Task: estimate the r²SCAN result for ZnS(110) contacted by Ti5Ge3.
Answer: specific interfacial energy -0.240 J m-2

Task: estimate the r²SCAN result for BeTe(001) contacted by CoSi2.
Answer: specific interfacial energy 1.61 J m-2

Task: estimate the r²SCAN result for Li on Si(110).
Answer: specific interfacial energy -0.495 J m-2